Task: estimate the r2SCAN on HSE06 geometries result for Sc on Si's site next to vanadium (V, which isn't a vacancy) on Si's site in 4H-SiC [P63mc] (4H polytype, charge +1, spin 1/2, on the quasi-cubic site of Si and the quasi-cubic site of Si, about C1 symmetry).
Answer: summed spin population Σρ(C) 0.88 electrons, summed spin population Σρ(Sc) 0.10 electrons, summed spin population Σρ(Si) 0.03 electrons and summed spin population Σρ(V) -0.01 electrons